DFT results

Q: What does HSE06 hybrid DFT give for a neutral Au vacancy in NiAu2Zn (P4/mmm) (32-atom cell)?
A: The electronic density of states near the Fermi level (within about 0.4 eV) is 0.266 states/eV per atom.